DFT results

According to r2SCAN meta-GGA, Mo3Rh in Immm, orthorhombic has a computed band gap of 0.00 eV.